Simulation summary

## GdPt2Ge2 (C2/m)
r2SCAN results
shear modulus G: 29 GPa
tensile modulus: 81 GPa

## Ca<sub>4</sub>MnO<sub>5</sub> (Pmmn)
r²SCAN+U results
formation energy from the elements: -3.0 eV/atom

## La<sub>4</sub>GdS<sub>4</sub>Cl (C2/m)
r2SCAN results
magnetization M: 0.0 μB per atom

## ordered Sr<sub>0.5</sub>Ca<sub>0.5</sub>S (P6<sub>3</sub>mc)
r²SCAN+rVV10 results
formation energy from the elements: -2.4 eV/atom

## NbVCo<sub>2</sub>Si<sub>2</sub> (Pmn2<sub>1</sub>)
PBEsol results
formation energy from the elements: -0.7 eV/atom

## SrNi<sub>3</sub> (R-3m)
r2SCAN results
calculated E<sub>g</sub>: 0.0 eV

## Cs<sub>2</sub>TeF<sub>6</sub> (P-3m1)
HSE06 results
calculated E<sub>g</sub> (direct): 5.21 eV

## CoV<sub>2</sub>O<sub>5</sub> (C2/c)
r²SCAN+U results
site magnetic moment (max.): 2.60 Bohr magnetons
magnetic polarization J: 0.60 T